Calculated properties

Compound & Space group & Case & Method & Result \\
\hline
InTe & - & 2D form, isotropic in-plane strain of +0.5% & MACE-MPA-0 (machine-learned potential) & strain energy per atom 0.347 meV atom⁻¹; avg. in-plane σ$_{2D}$ (tension > 0) 0.258 N/m \\
AlBN$_2$ & R3m & -1% biaxial strain parallel to (0001) & SevenNet-l3i5 (machine-learned potential) & strain energy per atom 2.930 meV atom⁻¹; half-trace of the in-plane stress tensor (compression negative) -5.679 GPa \\
TiW$_2$GeSi$_5$ & I4mm & +2% biaxial strain parallel to (001) & PET-MAD-S 1.6 (machine-learned potential) & strain energy per atom 12.63 meV atom⁻¹; half-trace of the in-plane stress tensor (compression negative) 7.059 GPa \\
Li2MgZrO4 & I-4m2 & +1.6% uniaxial strain along [001] & rigid-ion Morse (force field) & strain energy per atom 0.665 meV atom⁻¹; longitudinal stress in uniaxial tension (+) or compression (−) 1.298 GPa \\